Simulation summary

LaPdPb (No. 157), Mg_Pb center, 1 in 9 by vdW-DF2 (remark: doubtful: it includes the strain energy of another functional's geometry) -> substitution energy -0.23 eV
Au7Cu2 (No. 162), Pt_Au center (next to 6 Au and 6 Cu), 1 in 21 by WC (remark: doubtful) -> density of states within about 0.4 eV of the Fermi level 0.236 states/eV per atom